Q: What does WC give for P substituting for Ag in chalcopyrite AgGaS2 [I-42d] (1 in 10)?
A: The theoretical occupied-unoccupied gap is 0.463 eV.

Q: What does rVV10 give for triclinic ordered Hf0.5Zr0.5Se0.5Te1.5 [P1]?
A: The atomic volume is 30.2 Å^3/atom.

Task: estimate the r2SCAN+rVV10 result for orthorhombic Pb3Sn2SeTe4 [Imm2].
Answer: hole conductivity effective mass (directional harmonic mean) 0.070 m_0

Q: What does DD-PBE0 give for LiCu2TaSe4 [P-42m]?
A: The theoretical maximum gap around the Fermi energy is 2.663 eV and the theoretical occupied-unoccupied gap is 2.663 eV.

Task: estimate the r²SCAN result for the (101) surface plane of tetragonal TiNb4Ge3 [I4/mcm] (d_slab = 4.5 Å).
Answer: density of states within about 0.2 eV of the Fermi energy 0.830 states/eV per atom

Q: What does HSE give for a neutral N interstitial in TiW3N4 [Imm2] (32-atom cell)?
A: The density of states within about 0.4 eV of the Fermi energy is 0.277 states/eV per atom.

Q: What does r²SCAN give for monoclinic CuAgZnSiS4 [Pc]?
A: The hole conductivity effective mass (directional harmonic mean) is 0.835 m_0 and the mixing energy relative to Cu2ZnSiS4 and Ag2ZnSiS4 in the Pmn21 structure is 8.629 meV/atom.

Task: estimate the HSE result for the neutral S vacancy (VS) in trigonal Zr5Sb3S [P-31m] (54-atom supercell).
Answer: density of states within about 0.4 eV of the Fermi energy 0.433 states/eV per atom

Q: What does r²SCAN give for cubic Ta3Ir [Pm-3n]?
A: The density of states within about 0.4 eV of the Fermi energy is 0.485 states/eV per atom.

Task: estimate the GGA-PBEsol result for a neutral Co vacancy in Mg2CoZn3 [R-3m] (24-atom cell, from the pure elements).
Answer: formation energy 1.31 eV

Q: What does HSE give for the (110) surface of Ca2Mg3Y [P4/mmm] (10.8 Å film) (remark: doubtful: it includes the strain energy of another functional's geometry)?
A: The surface energy γ is 0.71 J m⁻².

Task: estimate the HSE result for tetragonal Sc5Pd4Au [P4/mmm] (remark: doubtful: it includes the strain energy of another functional's geometry).
Answer: enthalpy of formation -1.01 eV/atom

Task: estimate the r²SCAN result for the (11-20) surface plane of rhombohedral Y3C [R-3m] (d_slab = 5.3 Å).
Answer: mean NN distance 2.582 Å, separation of the film's two opposite outermost atomic planes 3.428 Å and closest atom–atom distance 2.284 Å

Task: estimate the GGA-PBEsol result for Hf on the Y site (HfY) in rhombohedral LaYSeS [R3m] (substituted fraction x = 1/7).
Answer: ΔE_sub 1.88 eV

Q: What does GGA-PBEsol give for Tl on the Ge site (TlGe) in cubic TiRuFeGe [F-43m] (substituted fraction x = 1/8)?
A: The ΔE_sub is 2.81 eV.

Task: estimate the r²SCAN result for tetragonal Pd3Al [P4/mbm].
Answer: reflectance (589 nm) 61.84 %, index of refraction at 589 nm 3.253, index of refraction at 193 nm 1.368 and Im(ñ) at 193 nm 1.480

Task: estimate the r²SCAN result for the (010) surface plane of monoclinic MnRh3Pt [P21/m] (d_slab = 7.6 Å) (remark: not the ground state; doubtful).
Answer: net magnetic moment μ 0.56 μ_B/atom

Task: estimate the PET-OMAD-S (machine-learned potential) result for a neutral Rh-on-Nb antisite in Nb6WRh [Pm-3] (32-atom cell, from the pure elements).
Answer: formation energy -0.22 eV

Q: What does GGA-PBEsol give for Hf substituting for Sc in ScTaCr4 [F-43m] (1 in 4)?
A: The ΔE_sub is -0.63 eV.

Q: What does HSE give for the (110) surface plane of monoclinic Zr2Ti3Ni2 [C2/m] (d_slab = 14.3 Å) (remark: doubtful: it includes the strain energy of another functional's geometry)?
A: The surface energy γ is 2.36 J m⁻².

Q: What does HSE give for a neutral Cl antisite on the N site (ClN) in tetragonal RbNiC2N2Cl [I4/mmm] (28-atom supercell, elemental reference states)?
A: The formation energy is 5.74 eV.

Task: estimate the HSE result for the (11-20) surface of TaCrB4 [P6/mmm] (7.6 Å film) (remark: doubtful: it includes the strain energy of another functional's geometry).
Answer: surface energy γ 3.40 J m⁻²

Q: What does r²SCAN give for In2HfSiO7 [Cm]?
A: The electron band mass is 0.42 m_0.

Task: estimate the r²SCAN result for the (100) surface of RhIr2Te6 [C2/m] (10.0 Å film).
Answer: surface energy γ 0.60 J m⁻²

Task: estimate the r²SCAN result for the (110) surface plane of tetragonal YbPb [P4/mmm] (d_slab = 12.5 Å) (remark: doubtful).
Answer: density of states within about 0.2 eV of the Fermi energy 1.919 states/eV per atom

Task: estimate the r2SCAN+D3(BJ)-ATM result for a neutral O interstitial in YScIn2N4 [Cmmm] (32-atom cell, from the pure elements).
Answer: formation energy 0.22 eV

Q: What does GGA-PBEsol give for the neutral O vacancy (VO) (next to 5 Li and 1 Np) in tetragonal Li4NpO5 [I4/m] (30-atom supercell) (remark: doubtful)?
A: The maximum atom-resolved spin moment is 1.747 μB.

Task: estimate the HSE result for the (100) surface plane of tetragonal CaNi4Sb2 [P42/mnm] (d_slab = 11.3 Å).
Answer: vacuum work function 4.01 eV

Task: estimate the HSE result for trigonal CaCu2As2 [P-3m1].
Answer: density of states within about 0.2 eV of the Fermi energy 0.446 states/eV per atom

Task: estimate the PET-MAD-S 1.6 (machine-learned potential) result for the neutral Sb vacancy (VSb) (next to 4 Al) in monoclinic ordered In0.375Al0.625P0.75Sb0.25 [Cm] (48-atom supercell, elemental reference states).
Answer: formation energy 2.44 eV

Q: What does TM give for a neutral P-on-Mn antisite in MnNi5P [P4/mmm] (28-atom cell, from the pure elements) (remark: doubtful: it includes the strain energy of another functional's geometry)?
A: The formation energy is -0.68 eV.

Task: estimate the TASK result for the (11-20) surface plane of rhombohedral YRhAl4Ge2 [R-3m] (d_slab = 10.2 Å) (remark: doubtful).
Answer: density of states within about 0.2 eV of the Fermi energy 0.280 states/eV per atom